First-principles data

- elementary step cyclo[C(CCH₂)CHCH(O)CHCH]* + O* -> cyclo[C(CCH)CHCH(O)CHCH]* + OH* on the Ru(10-11) surface: r²SCAN+rVV10//rev-vdW-DF2 (remark: the same calculation in rev-vdW-DF2 missed its lab check) activation energy Ea (reference: reactants adsorbed separately) 1.41 eV